Computed values

## trigonal TaVCTe2 (space group No. 156), using the VTaCSe2 cell parameters
rVV10 results
D(E) averaged from about 0.2 eV below to about 0.2 eV above EF: 0.430 states/eV per atom

## tetragonal Sr-La-Mg compound SrLa3Mg4 (space group No. 123)
HSE06 results
D(E) averaged from about 0.2 eV below to about 0.2 eV above EF: 0.924 states/eV per atom

## tetragonal hafnium germanide (Hf3Ge2) (space group No. 127), under 7.5 GPa pressure
GGA-PBEsol results
D(E) averaged from about 0.2 eV below to about 0.2 eV above EF: 0.660 states/eV per atom

## rhombohedral Y-Zr-Au-Zn compound YZr2Au4Zn (space group No. 166), using the YZr2Rh4Zn cell parameters
TM results
D(E) averaged from about 0.2 eV below to about 0.2 eV above EF: 0.634 states/eV per atom

## orthorhombic Zr-Au compound ZrAu3 (space group No. 59)
rev-vdW-DF2 results
D(E) averaged from about 0.2 eV below to about 0.2 eV above EF: 0.511 states/eV per atom

## Sr6ZnIn (space group Cmmm)
HSEsol results
D(E) averaged from about 0.2 eV below to about 0.2 eV above EF: 0.588 states/eV per atom

## rhombohedral ordered Ge0.8Si0.2C (space group No. 160), under 8 GPa pressure
optB88-vdW results
D(E) averaged from about 0.2 eV below to about 0.2 eV above EF: 0.188 states/eV per atom

## TiPd3Au2 (space group Cmmm)
GGA-PBEsol results
D(E) averaged from about 0.2 eV below to about 0.2 eV above EF: 0.478 states/eV per atom
polycrystalline shear modulus in the Voigt-Reuss-Hill approximation: 72.36 GPa
modulus of elasticity (Hill average): 193.0 GPa
ν_VRH: 0.334
aggregate compressional wave velocity VP: 4.589 km/s
transverse acoustic velocity vT in polycrystalline form: 2.294 km/s